DFT-PBEsol predicts that a neutral Sn interstitial in Ag9In2Sn (space group P2/m) (24-atom cell) has a density of states within about 0.4 eV of the Fermi level of 0.278 states/eV per atom.
DFT-PBEsol gives shandite Co$_3$In$_2$S$_2$ (remark: doubtful) a density of states within about 0.4 eV of the Fermi level of 0.708 states/eV per atom.
PBE+SOC predicts that an Ag-for-Au substitution in tetragonal AuGaAl (space group I$\bar{4}$m2) (biaxial ε$_∥$ = +4.5% on (001), 25% Ag) has a density of states within about 0.4 eV of the Fermi level of 0.301 states/eV per atom.
DFT-PBE predicts that a Cd-for-In substitution in monoclinic In$_2$GaAl$_3$As$_6$ (space group C2/m) (on 1 of 6 sublattice sites) has a density of states within about 0.4 eV of the Fermi level of 0.373 states/eV per atom.
rev-vdW-DF2 predicts that rhombohedral Lu$_2$IrAgBi$_2$ (space group R3m) has a density of states within about 0.4 eV of the Fermi level of 0.159 states/eV per atom.
DFT-PBEsol predicts that a Ga-for-Al substitution in cubic TaOs$_2$Al (space group Fm$\bar{3}$m) (on 1 of 8 sublattice sites) has a density of states within about 0.4 eV of the Fermi level of 0.069 states/eV per atom.
DFT-PBE gives Pt4NiPdSi3 (space group Pm) a density of states within about 0.4 eV of the Fermi level of 0.234 states/eV per atom and an energy of mixing from Pt4Pd2Si3 and Pt4Ni2Si3 in the Amm2 structure of -7.684 meV/atom.
In experiments on MnTe (NiAs type, P63/mmc), the ordered moment is 5 μB (for Mn). DFT-r2SCAN predicts that MnTe (space group Cmcm) has a density of states within about 0.4 eV of the Fermi level of 0.219 states/eV per atom and a largest spin moment on one atom of 4.120 μB.
r2SCAN+rVV10 gives rhombohedral Bi (remark: doubtful) a density of states within about 0.4 eV of the Fermi level of 0.137 states/eV per atom.
DFT (LDA) gives Li2AuGa (space group F-43m) a density of states within about 0.4 eV of the Fermi level of 0.304 states/eV per atom.
DFT (LDA) gives rhombohedral Ta$_2$Nb$_2$C$_3$ (space group R3m) a density of states within about 0.4 eV of the Fermi level of 0.389 states/eV per atom.
GFN1-xTB (tight binding) gives the neutral Nb vacancy (12-fold site) in tetragonal Nb$_5$Se$_4$ (space group I4/m) (simulation box of 27 atoms) a density of states within about 0.4 eV of the Fermi level of 1.593 states/eV per atom.